First-principles data

With HSE06, we obtain for HfWSe4 [P2/m, No. 10] (+2.25% biaxial strain parallel to (001), zero out-of-plane strain) a density of states within about 0.2 eV of the Fermi energy of 0.479 states/eV per atom. With PBEsol, we obtain for MgTa4InC2 [P-6m2, No. 187] (lattice parameters set to MgZr4InC2 values) a density of states within about 0.2 eV of the Fermi energy of 0.508 states/eV per atom. Calculations on Co7Ni2Cu [P3m1, No. 156] (uniaxial strain ε = -1.2% along [0001]) with r2SCAN yield a density of states within about 0.2 eV of the Fermi energy of 0.677 states/eV per atom, a spin polarisation of the electronic states near the Fermi level of -61.45 %, a maximum local spin moment of 1.877 Bohr magnetons, an E(ε) − E(0) of 1.778 meV/atom and a σ_uniaxial (tensile > 0) of -4.282 GPa. With SCAN, we obtain for Rh2MnIn [P4/mmm, No. 123] a density of states within about 0.2 eV of the Fermi energy of 0.449 states/eV per atom, an average band velocity magnitude at EF of 3.827 10⁵ m/s, a spin polarisation of the electronic states near the Fermi level of 49.03 % and a maximum local spin moment of 3.860 Bohr magnetons. Calculations on CaPt2AlSn [P4/nmm, No. 129] with PBEsol yield a density of states within about 0.2 eV of the Fermi energy of 0.554 states/eV per atom. Calculations on La2CoCuGe2 [P-6m2, No. 187] with r2SCAN yield a density of states within about 0.2 eV of the Fermi energy of 0.813 states/eV per atom. With r2SCAN, we obtain for VZrInAl [P4mm, No. 99] a density of states within about 0.2 eV of the Fermi energy of 0.602 states/eV per atom. Calculations on TiC [P-6m2, No. 187] with r2SCAN yield a density of states within about 0.2 eV of the Fermi energy of 0.169 states/eV per atom, an average band velocity magnitude at EF of 2.571 10⁵ m/s and an E − E_rocksalt of 724.7 meV/atom. With rev-vdW-DF2, we obtain for B20 CrGe [P213] (-1.5% uniaxial strain along [111]) a density of states within about 0.2 eV of the Fermi energy of 1.012 states/eV per atom, a spin polarisation of the electronic states near the Fermi level of 24.64 % and a maximum local spin moment of 0.712 Bohr magnetons. With mTASK, we obtain for Co3Ni [P-6m2, No. 187] (under 8 GPa) a density of states within about 0.2 eV of the Fermi energy of 0.639 states/eV per atom, an average band velocity magnitude at EF of 4.427 10⁵ m/s, a spin polarisation of the electronic states near the Fermi level of -65.61 % and a maximum local spin moment of 1.880 Bohr magnetons. Calculations on Ti5Sn [Cmmm, No. 65] with LDA (remark: doubtful: the average over energy may be far from the value at the Fermi level itself, and can even change the other way) yield a density of states within about 0.2 eV of the Fermi energy of 1.264 states/eV per atom. With HSE06, we obtain for In3GaP2Sb2 [Pm, No. 6] a density of states within about 0.2 eV of the Fermi energy of 0.038 states/eV per atom. Calculations on Ta3Pd2 [I4/mmm] (+3% biaxial strain in the (100) plane) with HSE06 yield a density of states within about 0.2 eV of the Fermi energy of 0.492 states/eV per atom. Calculations on Ti3CoPd2Ge3 [Amm2] (+1% biaxial strain in the (001) plane, other dimensions held) with PBEsol yield a density of states within about 0.2 eV of the Fermi energy of 0.829 states/eV per atom, an E(ε) − E(0) of 2.722 meV/atom and a mean biaxial stress (tension positive) of 3.689 GPa. Calculations on Ni8N [Fm-3m] (spins alternating (001) planes) with r2SCAN yield a density of states within about 0.2 eV of the Fermi energy of 1.157 states/eV per atom, a spin polarisation of the electronic states near the Fermi level of -50.42 % and a maximum local spin moment of 0.795 Bohr magnetons. With HISS, we obtain for Eu2MgZnAl6 [C222, No. 21] (+3% biaxial strain parallel to (100), zero out-of-plane strain) (remark: doubtful) a density of states within about 0.2 eV of the Fermi energy of 0.200 states/eV per atom.